Computed values

## KAuCdS2 (space group P2/c), (010) surface, 21.4 Å film
HSE06 results
ionization energy: 5.44 eV